La6Sn2NO [Fm-3m], P substituting for N, 1 in 4 / PET-OMAD-S (machine-learned potential) / substitutional energy 1.40 eV